DFT results

compound; space group; theory; result
tetragonal Ag1 Al1 O4 Zn2; No. 121; PBEsol+U; hole mass (harmonic mean over directions) 2.066 m_e
hexagonal Cu6 Ge1 Li1; No. 187; r2SCAN; phonon-limited resistivity at 300 K 9.2 μΩ cm
orthorhombic Cu1 Ni1 Pt10; No. 44; EAM (force field); volume 14.4 Å³/atom
Ti2Mo; Fmmm; r2SCAN; volume 16.4 Å³/atom